Computed values

- InAl3P4 (#215), iridium substitutional on aluminum, atomically ordered alloy: r2SCAN distance from the Ir atom to its nearest neighbour, P (charge +2) 2.28 Å, displacement of the Ir atom from the lattice site (charge +2) 0.01 Å, distance from the Ir atom to its nearest neighbour, P (charge +1) 2.30 Å, displacement of the Ir atom from the lattice site (charge +1) 0.02 Å